crystal & system & theory & remark & result \\
\hline
otherwise hydrogen-covered (0001) surface of AlN in its (2 × 2) reconstruction with nitrogen adatoms & reaction Cl* + H* → HCl(g) (recombinative desorption) at an adatom and the nearest rest atom (N-H and Al-Cl), surface cell area 1.00 nm² & HSE06-D3(BJ)//r2SCAN+rVV10 & not checked against measurements & energy change of reaction, final state = separated products 5.01 eV \\
CH$_3$CH$_2$I(ads) → CH$_3$CHI(ads) + H(ads) on the Cu(111) surface & - & rev-vdW-DF2 & not checked against measurements & ΔE$_{rxn}$ (species adsorbed separately) 0.69 eV \\
splitting of CHC(C)C(CH$_3$)CO* into co-products CCC(CH$_3$)CO* and CH* on the (10$\bar{1}$5) face of ruthenium & - & optB88-vdW//rev-vdW-DF2 & not checked against measurements & ΔE$_{rxn}$ (species adsorbed separately) -0.12 eV \\
otherwise clean GaN(10-10), strained by −3.0% in its plane & reaction H* + H* → H2(g) (recombinative desorption) at two bonded surface atoms (Ga-H and N-H), 1.24 nm² cell & RPBE//r2SCAN+rVV10 & not checked against measurements & energy change of reaction, final state = separated products 1.62 eV; ΔE$_r$ to the adsorbed product state, prior to desorption 1.68 eV; desorption energy of the gaseous product -0.06 eV \\
Ta(NH$_3$)Br$_3$*-to-Ta(HBr)(NH$_2$)Br$_2$* step on an ε-TaN(10$\bar{1}$1) slab terminated by N atoms & - & optB88-vdW//rev-vdW-DF2 & this method puts whole depositions too far uphill & ΔE$_{rxn}$ (species adsorbed separately) 1.43 eV \\
bare W(110) & reaction [C6H5N]H* + Ta(NMe2)5 → [C6H5N]Ta(NMe2)4* + HNMe2 (Ta(NMe2)5 = pentakis(dimethylamido)tantalum) at a full inhibitor layer of aniline (bound by aniline → C6H6N* + ½ H2; 2.0 per nm²), 1.48 nm² cell & r2SCAN+rVV10 & not checked against measurements & reaction energy to the adsorbed products, relative to the separated reactants -0.79 eV; ΔE$_{rxn}$ (separated reactants → separated products) -0.69 eV \\
I transfer from adsorbed Al(N(CH$_3$)$_2$)2I to the Al-terminated θ-CuAl$_2$(001) surface (leaving adsorbed Al(N(CH$_3$)$_2$)2) & - & optB88-vdW//rev-vdW-DF2 & this method puts whole depositions too far uphill & ΔE$_{rxn}$ (species adsorbed separately) 0.33 eV \\
Rh(CH$_2$CHCHCH$_2$)* + O* -> Rh(CH$_2$CHCCH$_2$)* + OH* on Rh (211) & - & rev-vdW-DF2 & this method puts whole depositions too far uphill & ΔE$_{rxn}$ (species adsorbed separately) 0.03 eV \\